Simulation summary

formula & symmetry & system & theory & surface energy σ [J m-2] \\
\hline
In3 Sb1 Te3(010) surface & Cm & - & r2SCAN+rVV10 & 0.44 \\
Sr5Au2O8 & I4/mmm & (112) surface & r2SCAN+rVV10 & 1.14 \\